Computed values

WBr5* → WBr4* + Br* on the Si-terminated tetragonal WSi2(112) surface with 3.2 N(CH3)2/nm² preadsorbed, 1.24 nm² cell
functional: harmonic transition-state theory on optB88-vdW//rev-vdW-DF2
remark: the same calculation in rev-vdW-DF2 missed its lab check on clean surfaces' barriers; the barrier may be too high, as the path starts above the reactants' lowest state; the surface itself rearranges; the layer rearranges into a higher form than its reference, and a lower one may exist; may be too fast, as any rise to the separated fragments isn't counted
log10 of the forward rate coefficient in s⁻¹ at 200 °C: 7.6
log10 of the forward rate coefficient in s⁻¹ at 300 °C: 8.5
log10 of the forward rate coefficient in s⁻¹ at 400 °C: 9.2
common logarithm of the reaction probability per surface collision from the gas phase at 300 °C, layer blocking not included: 0.0

the reaction Mo((CH3)3CN)2Cl2* + B* → Mo((CH3)3CN)2Cl* + BCl* on Mo(110) precovered with 24.0 B per nm², 1.75 nm² cell
functional: harmonic transition-state theory on RPBE//rev-vdW-DF2
remark: an adsorbed state may be short-lived; the barrier may be far too high, as the path may not begin at the reactant's lowest pose; the search may have missed a lower arrangement of the layer; may be too fast, as any rise to the separated fragments isn't counted
log10(k_f/s⁻¹) at 200 °C, per site at unit coverages: -0.1
log10(k_f/s⁻¹) at 300 °C, per site at unit coverages: 2.7
log10(k_f/s⁻¹) at 400 °C, per site at unit coverages: 4.7

H loss from CHCHCCHCH* to give CHCHCCHC* and H* on the Si-terminated (210) facet of HfSi (axis convention b < c < a)
functional: harmonic transition-state theory on rev-vdW-DF2
remark: this method missed its lab check on barriers
log10 of the forward rate coefficient in s⁻¹ at 200 °C: 3.9
log10 of the forward rate coefficient in s⁻¹ at 300 °C: 5.5
log10 of the forward rate coefficient in s⁻¹ at 400 °C: 6.7
log10 of the reverse reaction rate per site in s⁻¹ at unit coverages and 300 °C: 6.2

the reaction CoCl2* → CoCl* + Cl* on Si-terminated CoSi2(111) precovered with 10.8 H per nm², 1.12 nm² cell
functional: harmonic transition-state theory on optB88-vdW//rev-vdW-DF2
remark: the same calculation in rev-vdW-DF2 missed its lab check on clean surfaces' barriers
log10 of the forward rate coefficient in s⁻¹ at 200 °C: 1.8
log10 of the forward rate coefficient in s⁻¹ at 300 °C: 3.7
log10 of the forward rate coefficient in s⁻¹ at 400 °C: 5.1
log10 of the reverse reaction rate per site in s⁻¹ at unit coverages and 300 °C: -0.2
common logarithm of the reaction probability per surface collision from the gas phase at 300 °C, layer blocking not included: 0.0